DFT results

Crystal & Space group & Case & Theory & Remark & Result & experiment \\
\hline
WMoS₂Se₂ & - & nanosheet, both in-plane lattice constants changed by +2.25% & GGA-PBEsol & - & average nearest-neighbor distance 2.449 Å; height difference Δz between the highest and lowest atoms 3.310 Å; shortest W–X distance (X in the first shell) 2.415 Å; longest center-to-vertex distance in the W coordination polyhedron 2.535 Å & - \\
ordered Hf₀.₅Zr₀.₅O₂ & Cmmm, no. 65 & - & r²SCAN & - & average volume per atom 12.6 A^3/atom & - \\
cubic mercuric fluoride & - & - & GGA-PBE & doubtful & ε∞ (isotropic average) 3.953; long-wavelength refractive index n∞ averaged over polarisation directions 1.988 & - \\
TaW₃C₂N₂ & Pmm2, no. 25 & (001) plane strained biaxially by +1% & MACE-MPA-0 (machine-learned potential) & - & strain-induced change in total energy 4.202 meV per atom; average in-plane stress (σxx + σyy)/2 (tensile > 0) 6.429 GPa & - \\
Al2AsSb & P-4m2 & - & RPBE+D3 & - & frequency of the lowest Γ-point optical mode (negative values denote imaginary frequencies) 78.36 cm^-1 & - \\
NiMoAl₁₀ & P312, no. 149 & (0001) plane strained biaxially by -1.5% & EAM (force field) & - & average volume per atom 16.1 A^3/atom & - \\
PtZnGa2 & P-3m1 & - & PET-OMAD-S (machine-learned potential) & - & ΔEf -0.32 eV/atom & - \\
PtPdCo₂Si₄ & Pm, no. 6 & uniaxial strain ∥ [010]: -3%, transverse dimensions constant & MACE-MPA-0 (machine-learned potential) & - & strain-induced change in total energy 8.512 meV per atom; longitudinal stress in uniaxial tension (+) or compression (−) -7.098 GPa & - \\
lead zirconate & Pnma, no. 62 & - & GGA-PBEsol & - & electron effective mass 0.39 m0 & - \\
GeSi₂O₆ & C222, no. 21 & (100) plane strained biaxially by -2% & PET-OMat-S (machine-learned potential) & - & strain-induced change in total energy 6.023 meV per atom; average in-plane stress (σxx + σyy)/2 (tensile > 0) -3.247 GPa & - \\
AgCuIn & P3m1, no. 156 & - & LDA & - & near-Fermi-level density of states (DOS, window half-width ≈ 0.2 eV) 0.225 states/eV per atom & - \\
SrCdO₂ & R-3m, no. 166 & - & SevenNet-l3i5 (machine-learned potential) & - & arithmetic mean of the Voigt and Reuss shear moduli 32.25 GPa; VRH Young's modulus 86.74 GPa; elastic stiffness c11 145.7 GPa; elastic stiffness c12 77.56 GPa; elastic stiffness c13 60.87 GPa; elastic stiffness c33 148.4 GPa & - \\
Ti₄MoC₅ & R-3m, no. 166 & - & GGA-PBE & - & theoretical band gap 0.00 eV & - \\
bismuth tellurochloride & P6₃mc, no. 186 & - & PBE+D3(BJ) & doubtful & ε(0) 24.0 & - \\
HfTiSi₂O₈ & Pmmm, no. 47 & (010) plane strained biaxially by -3% & GLLB-SC & - & electron effective mass 0.91 m0 & - \\
Sr₂LaTaAs₄ & C2/m, no. 12 & +1% uniaxial strain parallel to [010] & optB86b-vdW & - & average volume per atom 26.2 A^3/atom & - \\
In₄AlGaS₆ & - & nanosheet & GGA-PBEsol & doubtful & ionization energy 6.39 eV & - \\
Pt₆CuAl & P4/mmm, no. 123 & - & GGA-PBEsol & - & average volume per atom 14.4 A^3/atom & - \\
NiPtS2 & P-3m1 & - & MACE-MPA-0 (machine-learned potential) & - & average volume per atom 15.1 A^3/atom & - \\
Pb₃ZrTi₂O₉ & Pm, no. 6 & (010) plane strained biaxially by +1.6% & PBE+U & - & electron effective mass 0.35 m0 & - \\
ordered InAs₀.₇₅Sb₀.₂₅ & Amm2, no. 38 & - & GGA-PBEsol & - & ρ 5.608 g/cm3; average nearest-neighbor distance 2.660 Å; length of lattice vector a 4.384 Å; unit cell dimension b 8.778 Å; unit-cell parameter c 12.40 Å; ⟨dNN⟩ (In site, 4-fold coordination) 2.687 Å & - \\
SnGeO3 & C2/m & -1.5% biaxial strain in the (001) plane & r²SCAN+rVV10 & - & reciprocal of the direction-averaged inverse hole effective mass 0.362 m0; strain-induced change in total energy 3.104 meV per atom; average in-plane stress (σxx + σyy)/2 (tensile > 0) -2.207 GPa & - \\
Sc₃V₃N₈ & P-6, no. 174 & - & PET-OMat-S (machine-learned potential) & - & ΔEf -1.07 eV/atom & - \\
yttrium orthoaluminate & R-3c, no. 167 & +1.5% uniaxial strain parallel to [0001] & GGA-PBE & - & strain-induced change in total energy 2.336 meV per atom; longitudinal stress in uniaxial tension (+) or compression (−) 4.779 GPa & - \\
Zr2W & Cmmm & - & r²SCAN & doubtful: it includes the strain energy of another functional's geometry & ΔEf 0.21 eV/atom & - \\
NaHSeO4 & P21/c & - & SCAN & doubtful: it includes the strain energy of another functional's geometry & ΔEf -1.20 eV/atom & NaHSeO4 (phase not stated): formation enthalpy -821.4 kJ/mol, or -1.2162 eV/atom (298 K) \\
Pb₃SnTe₄ & Cmmm, no. 65 & - & GFN1-xTB (tight binding) & - & average volume per atom 28.8 A^3/atom & - \\
Li₂CuBi & Fm-3m, no. 225 & at 8 GPa & GGA-PBEsol & - & theoretical band gap 0.00 eV & - \\
Li₂TaNbO₆ & R-3, no. 148 & +2.4% uniaxial strain parallel to [1-100] & GGA-PBE & - & average volume per atom 11.0 A^3/atom & - \\
As₄P₃Br₃ & - & nanosheet, -2.4% uniaxial strain along the shortest lattice vector & GGA-PBE & - & length of lattice vector a 3.562 Å; unit cell dimension b 24.78 Å; average nearest-neighbor distance 2.503 Å; height difference Δz between the highest and lowest atoms 4.362 Å; shortest Br–X distance (X in the first shell) 2.653 Å; longest center-to-vertex distance in the Br coordination polyhedron 2.806 Å & - \\
InGa2P3 & P3m1 & - & GW (G0W0@LDA) & - & theoretical lowest direct bandgap 1.665 eV & - \\
TaTi₂NiSi₄ & Pm, no. 6 & - & PET-OMat-S (machine-learned potential) & - & frequency of the lowest Γ-point optical mode (negative values denote imaginary frequencies) 124.0 cm^-1 & - \\